Relaxed structures from a DFT study of Mo(CH3C(CH2)(CH3)N)((CH3)3CN)Cl2 adsorbed on Mo(110) precovered with 6.8 N per nm²

They can include metastable forms and reference structures, such as a clean host or a free molecule. Learned potentials proposed many of the starting structures, and made any amorphous part.

A slab (C8Cl2H17Mo101N14), relaxed in rev-vdW-DF2 with the first 50 atoms held:
142
Lattice="13.6343 0 0 -4.5448 12.8545 0 0 0 25" pbc="T T F"
Mo 0 0 6
Mo 2.727 0 6
Mo 5.454 0 6
Mo 8.181 0 6
Mo 10.907 0 6
Mo -0.909 2.571 6
Mo 1.818 2.571 6
Mo 4.545 2.571 6
Mo 7.272 2.571 6
Mo 9.998 2.571 6
Mo -1.818 5.142 6
Mo 0.909 5.142 6
Mo 3.636 5.142 6
Mo 6.363 5.142 6
Mo 9.089 5.142 6
Mo -2.727 7.713 6
Mo 0 7.713 6
Mo 2.727 7.713 6
Mo 5.454 7.713 6
Mo 8.181 7.713 6
Mo -3.636 10.284 6
Mo -0.909 10.284 6
Mo 1.818 10.284 6
Mo 4.545 10.284 6
Mo 7.272 10.284 6
Mo 0.909 1.286 8.226
Mo 3.636 1.286 8.226
Mo 6.363 1.286 8.226
Mo 9.089 1.286 8.226
Mo 11.816 1.286 8.226
Mo 0 3.856 8.226
Mo 2.727 3.856 8.226
Mo 5.454 3.856 8.226
Mo 8.181 3.856 8.226
Mo 10.907 3.856 8.226
Mo -0.909 6.427 8.226
Mo 1.818 6.427 8.226
Mo 4.545 6.427 8.226
Mo 7.272 6.427 8.226
Mo 9.999 6.427 8.226
Mo -1.818 8.998 8.226
Mo 0.909 8.998 8.226
Mo 3.636 8.998 8.226
Mo 6.363 8.998 8.226
Mo 9.089 8.998 8.226
Mo -2.727 11.569 8.226
Mo 0 11.569 8.226
Mo 2.727 11.569 8.226
Mo 5.454 11.569 8.226
Mo 8.181 11.569 8.226
Mo 13.61 0.048 10.392
Mo 10.904 0.05 10.397
Mo 4.523 2.508 10.399
Mo 9.998 2.639 10.424
Mo 0.924 5.105 10.393
Mo 3.641 5.064 10.418
Mo 6.369 5.135 10.401
Mo 9.091 5.196 10.449
Mo -0.016 7.676 10.436
Mo 10.889 7.736 10.447
Mo 1.763 10.222 10.41
Mo 3.624 12.823 10.416
Mo -0.887 2.603 10.479
Mo 1.802 2.573 10.462
Mo -1.806 5.141 10.47
Mo 2.759 7.656 10.533
Mo 5.461 7.674 10.463
Mo 8.179 7.78 10.479
Mo -3.622 10.332 10.466
Mo -0.932 10.279 10.457
Mo 7.275 10.338 10.46
Mo -1.821 12.847 10.462
Mo 0.935 12.822 10.511
Mo 7.266 2.544 10.554
Mo 4.543 10.217 10.566
Mo 5.384 11.985 12.527
Mo 3.703 1.241 12.618
Mo 11.795 1.36 12.573
Mo 9.132 1.655 12.632
Mo 5.433 3.492 12.581
Mo 2.702 3.744 12.641
Mo 8.2 4.294 12.626
Mo 4.715 6.024 12.591
Mo 1.866 6.274 12.624
Mo -0.801 6.373 12.57
Mo 2.724 11.112 12.619
Mo -2.831 11.705 12.587
Mo 0.902 1.355 12.738
Mo 10.101 6.526 12.698
Mo 0.931 8.844 12.651
Mo 9.077 9.125 12.677
Mo 8.157 11.724 12.687
N 7.27 2.538 12.807
Mo 0.045 3.939 12.757
Mo 10.953 3.96 12.766
Mo 7.328 6.784 12.812
Mo -1.816 9.01 12.814
Mo 6.367 9.367 12.819
Mo 6.445 0.749 12.918
N 4.535 10.196 12.899
Mo -0.127 11.448 12.853
Mo 3.712 8.38 13.036
N 6.422 5.084 13.444
N 3.692 12.784 13.405
N 5.533 7.667 13.545
N -2.038 7.346 13.754
N 8.793 7.549 13.818
N 7.738 10.173 13.841
N 1.334 10.43 13.765
N -1.662 10.637 13.82
N 4.932 0.224 13.904
N 2.164 7.748 13.909
N 1.278 2.904 14.243
C 3.711 2.904 14.474
N 12.109 4.2 14.48
H 3.952 1.829 14.647
Mo -0.717 2.357 14.608
H 4.561 3.436 14.949
Cl -4.235 12.751 14.851
Cl 10.646 1.318 14.982
H 2.352 5.309 15.189
C 2.387 3.111 15.269
H 10.094 5.929 15.457
H 0.091 5.995 15.569
H -1.377 6.95 15.802
H 9.804 4.225 15.923
C 2.341 4.491 15.926
C 11.915 4.79 15.871
H 2.425 1.031 15.956
C 10.434 5.11 16.104
C -0.858 6.041 16.12
C 2.318 2.042 16.369
H 1.45 4.608 16.555
H 3.225 4.61 16.571
H -0.256 3.396 16.786
H 1.372 2.09 16.933
H 11.653 2.827 16.871
C 12.319 3.704 16.898
H 3.142 2.212 17.079
H 10.294 5.431 17.149
H -0.63 6.13 17.193
H -1.387 4.114 17.917
